At the HSE06 with spin–orbit coupling level, electrons in Mg2Si5N8 [Cc] shows a thermoelectric power at room temperature and a carrier density of 1e+18 cm⁻³ of -385 μV K⁻¹, a thermoelectric power at room temperature and a carrier density of 1e+19 cm⁻³ of -196 μV K⁻¹ and a thermoelectric power at room temperature and a carrier density of 1e+20 cm⁻³ of -61 μV K⁻¹.